DFT results

Q: What does HSE give for CdCuOS (space group P4/nmm) (remark: doubtful: it relaxed to a cell whose proportions differ from the given one's by over 8%)?
A: The lowest optical phonon at the zone centre (negative if imaginary) is 15.95 cm⁻¹.